DFT results

1. Cs2LiNiBr6 (space group P-3m1): r2SCAN+U+rVV10 calculated energy gap 0.00 eV
2. CdSn4(PO4)6 (space group R-3): r2SCAN formation enthalpy -2.18 eV atom⁻¹
3. C5H6N2OS (space group P21/c): r2SCAN+rVV10 conduction-band effective mass 3.50 m₀
4. β-bismuth oxide: r2SCAN m_e* (∥ ab) 0.34 m₀, electron effective mass along the c axis 0.42 m₀
5. Mn2NiPtSb2 (space group R3m): r2SCAN Sb 5s PDOS per atom integrated over occupied states 1.7, Sb 5s-band center vs. E_F (occupied states) -10.14 eV, Sb 5p PDOS per atom integrated over occupied states 3.8, Sb 5p-band center vs. E_F (occupied states) -3.91 eV
6. Fe2OsCl8 (space group P1): HSE06 calculated min. direct gap 1.25 eV
7. Cs2LiEuI6 (space group Fm-3m): r2SCAN+rVV10 N(E_F) including spin-orbit coupling 0.65 per eV per atom
8. SrIn(PO4)2 (space group C2/m): r2SCAN magnetic moment per atom 0.08 μB per atom
9. Pt2ZrIn (space group Fm-3m): r2SCAN interband imaginary permittivity ε″ at 0.5 eV 90, interband imaginary permittivity ε″ at 0.75 eV 53, interband imaginary permittivity ε″ at 1 eV 23, interband imaginary permittivity ε″ at 1.25 eV 13, interband imaginary permittivity ε″ at 1.5 eV 8.0, interband imaginary permittivity ε″ at 2 eV 8.2
10. CsRbAgP (space group Ama2): r2SCAN+rVV10 ⟨V_Bader⟩(Cs) 36.1 Å^3, ⟨V_Bader⟩(Rb) 29.1 Å^3, ⟨V_Bader⟩(Ag) 28.5 Å^3, ⟨V_Bader⟩(P) 35.4 Å^3
11. Y4MgRuCu2 (space group R-3m): r2SCAN electric field gradient V_zz at Mg -0.91 ×10²¹ V/m², electric field gradient asymmetry η at the magnesium nucleus 0.00, abs(C_Q) for Mg 4.39 MHz, highest nuclear quadrupole resonance frequency of magnesium 1.32 MHz, electric field gradient V_zz at Ru 4.63 ×10²¹ V/m², electric field gradient asymmetry η at the ruthenium nucleus 0.00
12. SrMg2ZnIn4 (space group R-3m): r2SCAN electronic density of states at the Fermi level N(E_F) 0.31 per eV per atom